DFT results

compound, case, method, remark, result
gas-phase reaction HfF4(C2H4) → HfF4 + C2H4, -, ωB97M(2)//PBE0-D3(BJ), not checked against measurements, bond dissociation enthalpy at 298 K 33.2 kJ mol⁻¹
gas-phase reaction SeEt2 → SeEt + Et, -, r2SCAN-D4//PBE0-D3(BJ), -, bond dissociation enthalpy at 298 K 244.8 kJ mol⁻¹
gas-phase reaction TiF(OH)3 → Ti(OH)3 + F, -, ωB97M-V//PBE0-D3(BJ), -, bond dissociation enthalpy at 298 K 549.0 kJ mol⁻¹; reaction free energy at 298 K and 1 bar 507 kJ mol⁻¹; reaction free energy at 500 K and 1 bar 479 kJ mol⁻¹; reaction free energy at 700 K and 1 bar 450 kJ mol⁻¹
gas-phase reaction SnCl4(NCMe) → SnCl4 + MeCN, NCMe: acetonitrile, ωB97M-V//PBE0-D3(BJ), not checked against measurements, bond dissociation enthalpy at 298 K 25.7 kJ mol⁻¹; reaction free energy at 298 K and 1 bar -13 kJ mol⁻¹; reaction free energy at 500 K and 1 bar -42 kJ mol⁻¹; reaction free energy at 700 K and 1 bar -71 kJ mol⁻¹
gas-phase reaction B(iBu)3 → B(iBu)2 + iBu, -, CCSD(T)//PBE0-D3(BJ), not checked against measurements, bond dissociation enthalpy at 298 K 415.6 kJ mol⁻¹
gas-phase reaction WCl(NH2)5 → WCl(NH2)4 + NH2, -, r2SCAN-D4//PBE0-D3(BJ), not checked against measurements, bond dissociation enthalpy at 298 K 206.3 kJ mol⁻¹
gas-phase reaction SiH3(CH2SiMe3) → SiH3 + CH2SiMe3, -, ωB97M-V//PBE0-D3(BJ), -, bond dissociation enthalpy at 298 K 375.0 kJ mol⁻¹; reaction free energy at 298 K and 1 bar 322 kJ mol⁻¹; reaction free energy at 500 K and 1 bar 285 kJ mol⁻¹; reaction free energy at 700 K and 1 bar 249 kJ mol⁻¹
gas-phase reaction Ti(MeCp)(OEt)3 → Ti(MeCp)(OEt)2 + OEt, -, ωB97M(2)//PBE0-D3(BJ), not checked against measurements, bond dissociation enthalpy at 298 K 368.2 kJ mol⁻¹
the gas-phase reaction GaCl2(hmds) → GaCl2 + hmds, hmds: bis(trimethylsilyl)amido, CCSD(T)//PBE0-D3(BJ), not checked against measurements, bond dissociation enthalpy at 298 K 398.3 kJ mol⁻¹
gas-phase reaction V(nPr)4 → V(nPr)3 + nPr, -, PBE0-D3(BJ), -, bond dissociation enthalpy at 298 K 183.6 kJ mol⁻¹; entropy of reaction at 298 K and 1 bar 185 J/(mol K)
gas-phase reaction Ti(NH2)4 → Ti(NH2)3 + NH2, -, PBE0-D3(BJ), not checked against measurements, bond dissociation enthalpy at 298 K 344.7 kJ mol⁻¹; entropy of reaction at 298 K and 1 bar 163 J/(mol K)
gas-phase reaction ZnCl2(C2H4) → ZnCl2 + C2H4, -, ωB97M(2)//PBE0-D3(BJ), not checked against measurements; a ligand is only loosely held, bond dissociation enthalpy at 298 K 30.5 kJ mol⁻¹
gas-phase reaction B(CF3)Cl2 → B(CF3)Cl + Cl, -, ωB97M(2)//PBE0-D3(BJ), not checked against measurements, bond dissociation enthalpy at 298 K 512.8 kJ mol⁻¹
gas-phase reaction Mo(SiH3)F5 → MoF5 + SiH3, -, PBE0-D3(BJ), not checked against measurements, bond dissociation enthalpy at 298 K 91.0 kJ mol⁻¹; entropy of reaction at 298 K and 1 bar 173 J/(mol K)
gas-phase reaction Co(guan)2 → Co(guan) + guan, "guan: N,N'-diisopropyl-2-dimethylamidoguanidinato", PBE0-D3(BJ), not checked against measurements; a ground state's spin is unsure, bond dissociation enthalpy at 298 K 407.3 kJ mol⁻¹; entropy of reaction at 298 K and 1 bar 222 J/(mol K)
gas-phase reaction GeMe3(NH2) → GeMe2(NH2) + Me, -, PBE0-D3(BJ), -, bond dissociation enthalpy at 298 K 316.2 kJ mol⁻¹; entropy of reaction at 298 K and 1 bar 158 J/(mol K)
gas-phase reaction Fe(CO)4(PH3) → Fe(CO)4 + PH3, -, r2SCAN-D4//PBE0-D3(BJ), this method missed its lab check; a ground state's spin is unsure, bond dissociation enthalpy at 298 K 149.2 kJ mol⁻¹
the gas-phase reaction AlEt3(NH3) → AlEt3 + NH3, -, r2SCAN-D4//PBE0-D3(BJ), this method missed its lab check, bond dissociation enthalpy at 298 K 101.5 kJ mol⁻¹
gas-phase reaction TeH(CF3) → TeH + CF3, -, PBE0-D3(BJ), spin-orbit coupling is treated only roughly, bond dissociation enthalpy at 298 K 203.1 kJ mol⁻¹; entropy of reaction at 298 K and 1 bar 144 J/(mol K)
gas-phase reaction Ru(C6H6)(C4H6) → Ru(C6H6) + butadiene, C4H6: butadiene, CCSD(T)//PBE0-D3(BJ), not checked against measurements, bond dissociation enthalpy at 298 K 369.5 kJ mol⁻¹
gas-phase reaction GeMe3I → GeMe3 + I, -, ωB97M-V//PBE0-D3(BJ), -, bond dissociation enthalpy at 298 K 296.1 kJ mol⁻¹; reaction free energy at 298 K and 1 bar 256 kJ mol⁻¹; reaction free energy at 500 K and 1 bar 228 kJ mol⁻¹; reaction free energy at 700 K and 1 bar 201 kJ mol⁻¹
gas-phase reaction Ru(CO)4(N2) → Ru(CO)4 + N2, -, ωB97M-V//PBE0-D3(BJ), this method missed its lab check, bond dissociation enthalpy at 298 K 30.1 kJ mol⁻¹; reaction free energy at 298 K and 1 bar -14 kJ mol⁻¹; reaction free energy at 500 K and 1 bar -45 kJ mol⁻¹; reaction free energy at 700 K and 1 bar -75 kJ mol⁻¹
gas-phase reaction InHCl2 → InCl2 + H, -, ωB97M(2)//PBE0-D3(BJ), not checked against measurements, bond dissociation enthalpy at 298 K 284.8 kJ mol⁻¹
gas-phase reaction GaH2Cl → GaH2 + Cl, -, PBE0-D3(BJ), not checked against measurements, bond dissociation enthalpy at 298 K 440.7 kJ mol⁻¹; entropy of reaction at 298 K and 1 bar 125 J/(mol K)